Simulation summary

harmonic transition-state theory on optB88-vdW//rev-vdW-DF2 gives the reaction H2* + O* → OH* + H* on Si-terminated Mo3Si(110) precovered with 14.8 Si per nm² (supercell area of 1.35 nm²) (remark: the same calculation in rev-vdW-DF2 missed its lab check on clean surfaces' barriers; the surface itself rearranges; the layer has a lower arrangement that the search missed; the barrier may be too high, as the path starts above the reactants' lowest state; a lower path, on which other bonds change too, may exist) a log10 of the forward rate constant in s⁻¹ (200 °C, per site at unit coverages) of -12.6, a log10 of the forward rate constant in s⁻¹ (300 °C, per site at unit coverages) of -8.9, a log10 of the forward rate constant in s⁻¹ (400 °C, per site at unit coverages) of -6.2 and a log10 of the backward rate constant in s⁻¹ (300 °C, per site at unit coverages) of -2.2.
r2SCAN+rVV10 predicts that the ligand transfer F* + TiBr4 → Br* + TiFBr3, which hands Br to a top Si atom (originally bonded to 3 O and 1 F) on (101) surface of α-cristobalite SiO₂ with 4.9 F/nm² (1.63 nm² supercell) has a Bader charge of the reacting Si atom at the transition state of 3.26 e, a Bader charge of the reacting F atom at the transition state of -0.77 e, a Bader charge of the reacting Ti atom at the transition state of 1.98 e and a Bader charge of the reacting Br atom at the transition state of -0.63 e.
r2SCAN ΔSCF on HSE06 geometries gives an O atom (bonded to 1 Al at 1.86 Å and 2 In at 2.02 to 2.15 Å; 4.6 Å from the defect's centre; 0.6 Å into the amorphous In3GaZn2O8 from the interface) at an O vacancy (charge 0; 1.2 Å into the amorphous Al2O3 from the interface) in a stack of a-Al₂O₃-coated a-In₃GaZn₂O₈ (remark: atoms' shifts narrowly missed their lab check; one small model of the interface) a core-level O 1s binding-energy shift (relative to the same atom without the defect) of -0.02 eV.
LAK on r2SCAN geometries gives a Ga atom (bonded to 5 O; 3.15 Å from the defect) at interstitial H (charge +1; as a hydroxyl; nearest metals Ga at 2.3 Å, Ga at 2.4 Å, Ga at 2.6 Å, Zn at 2.6 Å and Ga at 3.1 Å) in amorphous GaZnO_x (Ga/Zn = 5/1) (remark: such values missed their lab check; a learned potential made the glass) a quadrupole coupling C_Q of ⁷¹Ga of -11.9 MHz.
HSE gives Re at the Zn position (Re_Zn) in Zn₇MgSe₈ (space group F-43m, cubic) (ordered-alloy cell, site 4b, Se coordination number 4, mean interatomic distance to these Se atoms 2.47 Å) (remark: spin-orbit coupling matters here, and is left out; less sure for a partly filled d or f shell; a charge may not be stable; the host's gap may be too narrow) a transition level above valence band (+3/+2) of 0.05 eV and a transition level below conduction band (+3/+2) of 2.45 eV.
harmonic transition-state theory on r2SCAN+rVV10//rev-vdW-DF2 gives the reaction Ir(hfac)(a) → Ir(CF₃C(O)CC(CF₃)O)(a) + H(a) on Ir(100) (hfac: hexafluoroacetylacetonate) (remark: the same calculation in rev-vdW-DF2 missed its lab check on barriers) a log10 of the forward rate constant in s⁻¹ (200 °C) of 5.9, a log10 of the forward rate constant in s⁻¹ (300 °C) of 7.3, a log10 of the forward rate constant in s⁻¹ (400 °C) of 8.3 and a log10 of the backward rate constant in s⁻¹ (300 °C, per site at unit coverages) of 2.3.
B3LYP-D4/C-PCM gives the intermediate in the aqueous oxidation of the Si-Si bond of Si(OH)F-Si on an edge of a ten-atom cage cut from silicon and capped with H, as on a (100) face (a cluster model of silicon) by H2O2 with F⁻ (3 further explicit waters, etchant at 1 mol/L, its parts already together, multistep oxidation; at this point: adduct) a Si-Si distance (bond to the leaving group) of 2.376 Å.
HSE predicts that an N vacancy near the interface of SiO2 on GaN(1-100) (3.3 Å into the GaN from interface 1, at a site bonded to 4 Ga) (remark: one site in one model) has a net spin moment (charge state 0) of 1 μB, a shortest distance across the vacancy, Ga-Ga (charge state 0) of 2.94 Å and a largest Hirshfeld spin of one atom, on Ga (charge state 0) of 0.35 μB.
rev-vdW-DF2 gives Hf(MeCp)2N adsorbed on Hf/N-terminated HfN(100) (remark: an adsorbate's ring lies on the surface, and has nearly left its metal) a net Bader charge on the adsorbate of -1.37 e, a work function change on adsorption (one adsorbate per 1.54 nm²) of 0.08 eV and a highest harmonic wavenumber of the adsorbate of 3132 cm-1.
HSE06 on r2SCAN geometries predicts that an O atom (bonded to 2 Ga and 1 Zn; 3.48 Å from the defect) at interstitial H (charge -1; as a hydroxyl; nearest metals Ga at 2.3 Å, Zn at 2.4 Å, Zn at 2.6 Å, Zn at 2.7 Å and Zn at 2.9 Å) in amorphous Ga-Zn oxide (Ga:Zn = 1:1) (remark: such values missed their lab check; a learned potential made the glass; metals trap two of the electrons) has a quadrupole coupling C_Q of ¹⁷O of 5.37 MHz.
BEEF-vdW on rev-vdW-DF2 geometries gives an ordered monolayer of the phosphonic acid C12H27O3P (R-PO(OH)2 → RPO3H* + ½ H2, R = dodecyl) on clean Nb(110) single-crystal surface (grafting density 3.72 molecules/nm², 2 per simulation cell) (remark: not checked against measurements) a reaction energy per molecule (from the uncoated surface and the gas, negative if favourable) of -3.47 eV and a work function of the uncoated surface of 4.68 eV.
LAK on r2SCAN geometries predicts that an O atom (bonded to 3 Ga; 1.99 Å from the defect) at an O vacancy holding one H (charge -1; as H on metal; the missing O was bonded to 1 In and 3 Ga; nearest metals Ga at 1.8 Å, Ga at 2.0 Å, In at 2.5 Å, Ga at 2.5 Å and Ga at 3.1 Å) in a-In–Ga–Zn–O with cation ratio In:Ga:Zn = 1:4:1 (remark: such values missed their lab check; a learned potential made the glass; metals trap two of the electrons, and in HSE06 such forms are almost never as stable as charge +1) has a quadrupole coupling C_Q of ¹⁷O of 4.81 MHz.
ωB97M-V//r2SCAN+rVV10 with a CCSD(T) cluster correction gives the reaction GeH3SiH3(g) + H* → GeH3* + SiH4(g) (exchange with a surface group; the molecule's Ge atom gives one of its own H atoms to the leaving group, and takes the surface's) at a surface Ge atom on Ge(110) surface covered with adsorbed hydrogen (1.36 nm² supercell) (remark: not checked against measurements) an activation barrier (from the adsorbed state) of 1.59 eV, a transition-state energy (relative to the separated reactants) of 1.28 eV, a reverse barrier (from the adsorbed products) of 1.89 eV and an overall barrier (largest rise from any state to a later one, desorption included) of 1.59 eV.
r²SCAN predicts that an O atom (bonded to 3 In; 2.96 Å from the defect) at an O vacancy holding two H (charge +2; as one H on metal and a hydroxyl; the missing O was bonded to 1 In and 2 Ga; nearest metals Ga at 1.9 Å, Ga at 2.2 Å, In at 2.8 Å, In at 3.4 Å and In at 3.5 Å) in amorphous In-Ga-Zn oxide (In:Ga:Zn = 3:1:1) (remark: such values missed their lab check; a learned potential made the glass) has a quadrupole coupling C_Q of ¹⁷O of 5.22 MHz and a field-gradient asymmetry η of 0.46.
HSE06 on r2SCAN geometries gives an O atom (bonded to 2 Ga and 1 Zn; 1.77 Å from the defect) at interstitial H (charge +1; as a hydroxyl; nearest metals Zn at 2.3 Å, Zn at 2.4 Å, Zn at 2.5 Å, Ga at 2.8 Å and Zn at 2.8 Å) in a-In–Ga–Zn–O with cation ratio In:Ga:Zn = 1:3:6 (remark: such values missed their lab check; a learned potential made the glass) a quadrupole coupling C_Q of ¹⁷O of -3.26 MHz.
r²SCAN gives N in an interstitial position paired with a Ru vacancy (Nᵢ–V_Ru) in AlRu (space group Pm-3m, cubic) (remark: not checked against measurements) a formation energy relative to that of N's most stable site (extreme Ru-rich limit, where a native defect costs no energy) of 1.69 eV, a formation energy relative to that of N's most stable site (extreme Al-rich limit, where a native defect costs no energy) of 0.74 eV and a formation energy relative to that of N's most stable site (chemical potentials midway between their two extremes) of 1.21 eV.